* niobium dioxide in C2/m: HSE06 + SOC undoped Seebeck coefficient (best conducting, 300 K) 62 μV/K, undoped Seebeck coefficient (best conducting, 600 K) -246 μV/K, undoped Seebeck coefficient (best conducting, 900 K) -204 μV/K, undoped Seebeck coefficient (second, 300 K) -400 μV/K, undoped Seebeck coefficient (second, 600 K) -28 μV/K, undoped Seebeck coefficient (second, 900 K) -53 μV/K
* BaGeB₂S₆ in P1, at 600 K: DFT-r2SCAN lattice thermal conductivity within one 100 nm grain (a) 1.4 W/(m K), lattice thermal conductivity within one 100 nm grain (b) 1.2 W/(m K), lattice thermal conductivity within one 100 nm grain (c) 1.1 W/(m K)
* tetragonal Ca₃Mn₂Ge₃O₁₂ garnet: r²SCAN+U highest phonon frequency 815 cm-1, mean phonon frequency 377 cm-1, Debye temperature of the mean phonon frequency 723 K, widest phonon gap 56 cm-1, zero point energy 70.1 meV/atom, isochoric specific heat at 298 K 0.584 J/(g K); vs lab value: Ca3Mn2Ge3O12 (garnet): Debye temperature 480 K (calorimetric)
* C4H14Cl2NO8Sm in P21: r²SCAN and r²SCAN+rVV10 highest polar longitudinal frequency 3597 cm-1
* Zn2Mo3O8 in P63mc: DFT-r2SCAN refractive indices for light polarised (across c) 2.659, refractive indices for light polarised (along c) 2.124
* WLi₄O₅ in P1̄: DFT-r2SCAN rms displacement along one axis at 298 K (Li) 0.125 Å, rms displacement along one axis at 298 K (W) 0.067 Å, rms displacement along one axis at 298 K (O) 0.080 Å
* kyawthuite (BiSbO4) in C2/c, at 300 K: DFT-r2SCAN lattice thermal conductivity within one 100 nm grain (a) 5.3 W/(m K), lattice thermal conductivity within one 100 nm grain (b) 4.2 W/(m K), lattice thermal conductivity within one 100 nm grain (c) 6.1 W/(m K)
* Sc₃BO₆ in Cmc2₁: DFT-r2SCAN hole Frohlich coupling 3.64, hole polaron binding 320 meV, mean longitudinal polar phonon 84 meV
* double perovskite OsNd₂LiO₆: DFT-r2SCAN (remark: without LO-TO splitting) top optical phonon 707 cm-1
* CaMg₃C₄O₁₂ in R32: DFT-r2SCAN powder d 1.07 pm/V, largest d with pump and harmonic polarised alike 1.55 pm/V, Miller ratio 0.242 pm/V
* Mg₂GeS₄ in Pnma, conduction electrons: HSE06 + SOC Seebeck coefficient at 300 K (doping 1e+18 per cm³) -485 μV/K, Seebeck coefficient at 300 K (doping 1e+19 per cm³) -291 μV/K, Seebeck coefficient at 300 K (doping 1e+20 per cm³) -128 μV/K, Seebeck coefficient at 300 K (doping 1e+21 per cm³) -32 μV/K
* MoLa₆O₁₂ in R3̄, at 300 K: DFT-r2SCAN frequency below which heat is carried in 100 nm grains (50%) 57 cm-1, frequency below which heat is carried in 100 nm grains (90%) 156 cm-1
* lithium closo-decaborate in P6₄22: DFT-r2SCAN strongest Raman line 2605 cm-1, strongest Raman line percent of area 26, strongest Raman line efficiency 230 ×10⁻⁹ per cm per sr, total Raman efficiency 870 ×10⁻⁹ per cm per sr, mean electronic permittivity 2.81
* Sr₃InB₃O₉ in R3̄: DFT-r2SCAN vibrational free energy (50 K) 87 meV/atom, vibrational free energy (100 K) 85 meV/atom, vibrational free energy (200 K) 76 meV/atom, vibrational free energy (298 K) 59 meV/atom, vibrational free energy (600 K) -23 meV/atom, vibrational free energy (1000 K) -185 meV/atom
* IrSmSi₃ in I4mm: r²SCAN + SOC (remark: The undoped crystal's own electrons and holes change the coefficient by 10 μV/K or more up to 10²¹ per cm³ at 300 K, up to 10²¹ at 600 K and up to 10²¹ at 900 K, and the second set's often at heavier doping and lower temperature too. Those values hang on the overlap, and on giving electrons and holes the same relaxation time. In the DFT code and without spin-orbit coupling, HSE06 gives these bands no gap) undoped Seebeck coefficient (300 K) 2 μV/K, undoped Seebeck coefficient (600 K) 4 μV/K, undoped Seebeck coefficient (900 K) 5 μV/K
* C₁₁H₈Cl₂N₂OZn in C2/c, p-type carriers: r²SCAN + SOC Seebeck coefficient at 600 K (doping 1e+18 per cm³) 694 μV/K, Seebeck coefficient at 600 K (doping 1e+19 per cm³) 496 μV/K, Seebeck coefficient at 600 K (doping 1e+20 per cm³) 297 μV/K, Seebeck coefficient at 600 K (doping 1e+21 per cm³) 91 μV/K